Calculations on the bond scission of adsorbed BH2 that gives BH* and H* on iridium (111) with rev-vdW-DF2 yield a B-H distance in the transition state (breaking bond) of 1.44 Å, a magnitude of the transition state's imaginary frequency (rigid slab) of 467 cm-1, a net Bader charge on the adsorbate in the transition state of 0.16 e and a zero-point correction to the forward barrier of -0.02 eV.

Calculations on the bond scission of adsorbed BH2 that gives BH* and H* on copper (111) with rev-vdW-DF2 yield a B-H distance in the transition state (breaking bond) of 1.94 Å, a magnitude of the transition state's imaginary frequency (rigid slab) of 628 cm-1, a net Bader charge on the adsorbate in the transition state of -0.20 e and a zero-point correction to the forward barrier of -0.08 eV.

With rev-vdW-DF2, we obtain for BH3* + F* → BH2* + HF* on Mo(110) (7.1 F/nm² precoverage) (cell cross-section 1.12 nm^2) (remark: the layer rearranges into a higher form than its reference, and a lower one may exist) a B-H distance in the transition state (breaking bond) of 1.89 Å, a H-F distance in the transition state (forming bond) of 1.17 Å, a magnitude of the transition state's imaginary frequency (rigid slab) of 887 cm-1, a net Bader charge on the adsorbate in the transition state of -0.95 e and a zero-point correction to the forward barrier of -0.14 eV.

Calculations on the bond scission of adsorbed BH2OH that gives BHOH* and H* on tungsten (110) with rev-vdW-DF2 yield a B-H distance in the transition state (breaking bond) of 1.54 Å, a magnitude of the transition state's imaginary frequency (rigid slab) of 258 cm-1, a net Bader charge on the adsorbate in the transition state of -0.70 e and a zero-point correction to the forward barrier of -0.11 eV.

Calculations on the *BH2N(C(CH3)(NCH(CH3)2))(CH(CH3)2) → *BHN(C(CH3)(NCH(CH3)2))(CH(CH3)2) + *H step on cobalt (0001) with rev-vdW-DF2 yield a B-H distance in the transition state (breaking bond) of 1.83 Å, a magnitude of the transition state's imaginary frequency (rigid slab) of 659 cm-1, a net Bader charge on the adsorbate in the transition state of -0.64 e and a zero-point correction to the forward barrier of -0.11 eV.

Calculations on loss of one H from BHOC(CF3)(CHC(CF3)(O))* to form BOC(CF3)(CHC(CF3)(O))* and H* on ruthenium (0001) with rev-vdW-DF2 yield a B-H distance in the transition state (breaking bond) of 1.81 Å, a magnitude of the transition state's imaginary frequency (rigid slab) of 256 cm-1, a net Bader charge on the adsorbate in the transition state of -1.01 e and a zero-point correction to the forward barrier of -0.07 eV.

Calculations on the reaction BH2OC(CH3)(CHC(CH3)(O))* → BHOC(CH3)(CHC(CH3)(O))* + H* on Rh(211) with rev-vdW-DF2 yield a B-H distance in the transition state (breaking bond) of 1.68 Å, a magnitude of the transition state's imaginary frequency (rigid slab) of 232 cm-1, a net Bader charge on the adsorbate in the transition state of -0.35 e and a zero-point correction to the forward barrier of -0.04 eV.